Simulation summary

CdHgTe2 [R3m], -1.5% uniaxial strain along [1-100], other dimensions held by PET-OMat-S (machine-learned potential) -> strain energy 1.453 meV/atom, stress along the uniaxial loading direction (positive for tension) -0.844 GPa